1. Mo4Cr3 (space group I4/mmm), Sb substituting for Cr (8-fold site), 1 in 15: DFT (r2SCAN) (remark: doubtful) ΔE_sub 0.9 eV
2. V2GaC (space group P63/mmc), Bi substituting for Ga, 1 in 8: optB86b-vdW (remark: doubtful: it includes the strain energy of another functional's geometry) ΔE_sub 1.9 eV
3. scheelite-type O4VY (space group I41/a), Te_{Y} center, 1 in every 4 substituted: DFT-PBEsol ΔE_sub 8.9 eV
4. rhombohedral AgNiTe2 (space group R-3m), Pb_{Ag} center, 1 in every 7 substituted: SOGGA (remark: doubtful) ΔE_sub 0.1 eV
5. BaY2O4 (space group Fd-3m), Ca substituting for Ba, 1 in 8: DFT-PBEsol ΔE_sub -0.4 eV
6. tetragonal AlP (space group P42/mnm), S_{P} center, 1 in every 32 substituted: WC (remark: doubtful: it includes the strain energy of another functional's geometry) ΔE_sub 0.1 eV
7. monoclinic CaGa4O7 (space group C2/c), Sn_{Ga} center (site 1 of 2), 1 in every 8 substituted: hybrid DFT (HSE06) ΔE_sub 3.1 eV
8. rhombohedral Ag5Al3 (space group R3m), In_{Ag} center (site 4 of 5), 1 in every 20 substituted: WC (remark: doubtful: it includes the strain energy of another functional's geometry) ΔE_sub 0.1 eV
9. tetragonal Ag2Ti3 (space group I4/mmm), Pb_{Ag} center, 1 in every 18 substituted: hybrid DFT (HSE06) (remark: doubtful: the cells may differ in a second way, such as a distortion that only some of them made, so their differences needn't come from the stated change) ΔE_sub -0.4 eV
10. tetragonal Sb2SnZn (space group I-42d), In_{Sn} center, 1 in every 8 substituted: DFT (LDA) (remark: doubtful: it includes the strain energy of another functional's geometry) ΔE_sub 0.0 eV
11. cubic AuH3Ti3 (space group Pm-3n), Ga_{Au} center, 1 in every 4 substituted: DFT-PBEsol ΔE_sub 0.2 eV
12. Si3CGe2 (space group C2221), Sn substituting for C, 1 in 4: hybrid DFT (HSE06) ΔE_sub 1.4 eV
13. tetragonal Ir5Sn7 (space group I4mm), Sb_{Sn} center (site 2 of 3), 1 in every 21 substituted: DFT (r2SCAN) ΔE_sub 0.1 eV
14. triclinic CuF5Hg (space group P-1), Br_{F} center (next to 2 Cu), 1 in every 20 substituted: DFT-PBEsol ΔE_sub 1.7 eV
15. NpH3 (space group P-3m1), Y substituting for Np, 1 in 12: PET-OMat-S (machine-learned potential) ΔE_sub -1.6 eV
16. triclinic Ga5In4Zn (space group P1), Cd_{Ga} center (site 1 of 5), 1 in every 15 substituted: DFT-PBEsol ΔE_sub 0.3 eV